With HSE06 hybrid DFT, we obtain for LuCdPO [R-3m] (constrained to the LuZnPO lattice) a theoretical band gap of 1.19 eV.